{"compound": "Hf3Co2Si3", "space_group": "Cmcm", "system": "ε_biax = +1% in the (001) plane", "method": "PW91", "electronic density of states near the Fermi level (within about 0.4 eV) [states/eV per atom]": 0.717}
{"compound": "WCrSe4", "space_group": "P-6m2", "system": "shear strain of +1.5% between the [1-100] and [0001] directions", "method": "rev-vdW-DF2", "strain energy per atom [meV/atom]": 0.217, "shearing stress [GPa]": 0.239}